{"compound": "H-terminated Si(111) (one H per surface Si atom)", "system": "etch step (*Si)2SiI2 + HI(g) → (*Si)SiI3 + *SiH (HI breaking the Si-Si back bond; once the site has reacted with 1 HI), cell area 1.15 nm²", "method": "r²SCAN+rVV10", "zero-point correction to the adsorption energy before reaction [eV]": 0.02}
{"compound": "α-cristobalite SiO2(101) slab with 4.9 single Si–OH groups per square nanometer of surface", "system": "reaction O-GaEt(OH)* + H2O → O-Ga(OH)2* + C2H6 (co-reactant's ligand exchange; following O-H* + GaEt3 → O-GaEt2* + C2H6 and then O-GaEt2* + H2O → O-GaEt(OH)* + C2H6; the grafted Ga is bonded to one O and one OH of the surface), cell area 1.63 nm²", "method": "r²SCAN+rVV10", "remark": "includes a rearrangement of the surface", "zero-point correction to the adsorption energy before reaction [eV]": 0.13}